Computed values

compound, case, method, remark, formation energy (q = 0) [eV]
interstitial oxygen near the Si(001)/SiO2 interface (model 2), "2.4 Å into the Si from interface 1, bonded to 2 Si at charge 0, Fermi level at the VBM of Si, against O2 molecules", HSE06, one site in one model; not checked against measurements, -2.88